Crystal, Space group, Theory, Volume [Å3/atom]
CuSc2Se4, Fd-3m, r2SCAN, 23.0